DFT results

| Compound | Space group | Case | Method | Remark | Result |
|---|---|---|---|---|---|
| BAs | F-43m | Mg migration by the vacancy mechanism, zinc-blende, on B's site, paired with a vacancy of B, charge -4 | r2SCAN | The guest and the vacancy have formal charges of one sign, so they may repel, and be kept together only by the definition; The r2SCAN search in 216 sites also met a path whose top is at only about 3.3 eV; The program warned of excitonic_instability at the lowest form or on the highest hop, so an electronic state may not be the lowest; At the highest saddle the closed shell isn't the lowest electronic state; In r2SCAN a state with 2 unpaired electrons is lower at the lowest form or the saddle, and no path was calculated in it | migration barrier (in all three dimensions) 3.70 eV |
| zinc blende InP | - | migration of the S interstitial, charge state 0 | r2SCAN | - | migration barrier (in all three dimensions) 0.91 eV |
| m-HfO2 | - | Sc–Ba complex (Sc_Hf–Ba_Hf) | HSE06 | the host may rearrange around Ba_Hf–Sc_Hf(0); the host may rearrange around Ba_Hf–Sc_Hf(-1) | transition level above valence band (0/-1) 0.83 eV; transition level below conduction band (0/-1) 4.85 eV |
| ScInSe2 | R3m | interstitial In | r2SCAN+rVV10 with HSE06 band edges | - | transition level above valence band (0/-1) 0.00 eV; transition level below conduction band (0/-1) 0.39 eV |
| hexagonal NbAs (niobium arsenide) | P-6m2 | (10-10) face, terminated by Nb over As and, on the other side, terminated by As over Nb | r2SCAN | - | mean surface energy 2.18 J/m²; mean tensile surface stress averaged over directions 1.0 N/m |
| tetragonal SiO2 | I-42d | P-for-Si substitution (P_Si), in the growth that favours it most | r2SCAN with HSE06 band edges | further charges may be stable | formation energy with Fermi level at valence band top (charge +1) -3.59 eV; formation energy with Fermi level at valence band top (charge 0) 2.77 eV; formation energy with Fermi level at valence band top (charge -1) 8.99 eV |
| wurtzite BeO | P63mc | H–vacancy complex (H_i–V_O) | HSE06 | - | transition level above valence band (-1/-3) 8.39 eV; transition level below conduction band (-1/-3) 1.18 eV |
| δ-WN | P-6m2 | dilute Y-for-W substitution (Y_W) | r2SCAN | with a chemical potential of 0.0 eV for the replaced atom | heat of solution from its element -3.12 eV |
| cubic Hf4N (hafnium nitride) | Pm-3m | (110) face, terminated by Hf2N over 2 Hf and, on the other side, terminated by 2 Hf over Hf2N | r2SCAN | - | mean surface energy 2.42 J/m²; mean tensile surface stress averaged over directions 1.6 N/m |
| CaxY1−xVO3 (x = 0.25) | Pnma | configurationally random alloy | r2SCAN+U | One of its two starts of the spins gave no result, and may have been far lower, so its energies are only upper limits | mean nearest neighbour distances (Ca–O) 2.49 Å; mean nearest neighbour distances (Y–O) 2.42 Å |
| YPt5Al2 | I4/mmm | neutral Y vacancy, Y-rich | r2SCAN | - | change of net moment 0.0 μB |
| α-quartz-type GaAsO4 | P3121 | Mo on As's site, in the growth that favours it most | r2SCAN with HSE06 band edges | further charges may be stable | formation energy with Fermi level in mid gap -0.14 eV |
| monoclinic C6H16Ag2Cl4N2 | P21/c | - | r2SCAN+rVV10 | - | energy of formation -0.38 eV per atom |
| La3Au3Bi4 | I-43d | (100) surface, ending in LaAu over 2 Bi, from the bulk band edges | r2SCAN+rVV10 | - | electron affinity 3.62 eV |
| rhombohedral ordered MgTe0.25Se0.75 | R3m | H interstitial (H_i) | r2SCAN+rVV10 with HSE06 band edges | further charges may be stable | transition level above valence band (+1/-1) 0.91 eV; transition level below conduction band (+1/-1) 1.55 eV |
| monoclinic Be2Ge2AsP3 | C2 | P vacancy (V_P), site 2b at 0 0.78 0.5, in the growth that favours it most | r2SCAN with HSE06 band edges | - | formation energy with Fermi level in mid gap 1.92 eV |
| orthorhombic Sc2SeS2 | Immm | N-for-S substitution (N_S), in the growth that favours it most | r2SCAN with HSE06 band edges | - | formation energy with Fermi level in mid gap 1.17 eV |
| sulvanite-type Cu3TaS4 | - | Ta self-interstitial (Ta_i) | HSE06 | - | transition level above valence band (0/-1) 2.77 eV; transition level below conduction band (0/-1) 0.15 eV |
| hexagonal BaGeSi3O9 | P-6c2 | N-for-O substitution (N_O), site 6k at 0.41 0.26 0.25 | r2SCAN with HSE06 band edges | - | zero phonon line (electron capture at charge 0) 3.63 eV; relaxation energy (electron capture at charge 0) 1.39 eV; mean phonon energy (electron capture at charge 0) 85 meV; lower bound on the Huang Rhys factor (electron capture at charge 0) 16.4; classical barrier to nonradiative capture (electron capture at charge 0) 0.91 eV; emission peak if radiative (electron capture at charge 0) 2.24 eV |
| triclinic AuSeO4 | P-1 | - | r2SCAN+rVV10 | - | layer spacing in the crystal 4.22 Å; shortest contact between layers 2.78 Å |
| CsK2 | P63/mmc | (0001) surface, ending in half a plane of K over Cs | r2SCAN | - | tensile surface stress averaged over directions 0.0 N/m |
| orthorhombic ordered Mg0.5Cd0.5Te(010) surface | Pmc21 | terminated by MgTe over CdTe | r2SCAN+rVV10 | - | calculated gap at face 1.97 eV |
| rhombohedral Sr-Ir compound SrIr | R-3m | - | r2SCAN+rVV10 | - | calculated layer band gap 0.00 eV |
| tetragonal ordered BeTe0.5Se0.5 | I-42d | - | r2SCAN | - | energy of formation -0.67 eV per atom |